| Compound | Symmetry | Method | DOS within ~0.2 eV of EF [states/eV per atom] |
|---|---|---|---|
| Pt2Cu3 | #166 | vdW-DF-C09 | 0.365 |
| Hf3In2Al | #123 | rMS-RPBEl | 0.661 |